Simulation summary

According to r2SCAN with HSE06 band edges, the Nd<sub>Ba</sub> defect in rhombohedral Ba<sub>2</sub>NdSbO<sub>6</sub> in R-3 has a number of unpaired non-4f electrons (q = +1) of 0.00, a number of unpaired non-4f electrons (q = 0) of 1 and a number of unpaired non-4f electrons (q = -1) of 0.00.

According to r2SCAN meta-GGA, N on B's site next to interstitial H in h-BN in P63/mmc (remark: some electrons of N_B–H_i(-3) may be the host's own; N_B–H_i(-3) may not be converged) has a (2−/3−) thermodynamic transition level above the valence band edge of 4.46 eV.

At the HSE06 hybrid DFT level, rhombohedral NiSnF<sub>6</sub> (01-12) in R-3 (half a layer of F termination above 2 F and NiSn, from the bulk band edges) shows an E<sub>vac</sub> − E<sub>VBM</sub> of 10.5 eV.

According to r2SCAN meta-GGA, rhombohedral TiNbC<sub>2</sub> (0001) in R-3m (half a layer of Ti termination above C) has a displacement of surface titanium atoms away from the middle of the slab of -0.27 Å.